Computed values

At the GGA-PBEsol level, a (112̄0) slab of AlPSZn (about 13 Å thick (on the ordered crystal's own axes), with N for the outermost P) shows an electron affinity of 3.72 eV.
At the HLE17 level, a two-dimensional structure of AlCl₃ (R3̄, rhombohedral) (1 layer) shows an electron affinity of 3.44 eV.
At the PBEsol+D3(BJ) level, a two-dimensional structure of Sb₂SeTe₂ (P1̄, triclinic) (1 layer) shows an electron affinity of 4.53 eV.
According to GGA-PBEsol, a two-dimensional structure of ClScSe has an electron affinity of 4.70 eV.
At the HSE12s level, the Sb₂Zn (001) surface (P4₃2₁2, tetragonal) (10.5 Å film) shows an electron affinity of 3.48 eV.
According to GGA-PBEsol, the (100) surface of InGa2As2Sb (I-4m2) (10.5 Å film) has an electron affinity of 4.20 eV.
At the PBEsol+D3(BJ) level, the alpha-cristobalite GeO₂ (100) surface (5.0 Å film) shows an electron affinity of 4.43 eV.
According to HSE06+D3, a two-dimensional structure of HRhS₂ (Pmn2₁, orthorhombic) (2 layers) has an electron affinity of 4.50 eV.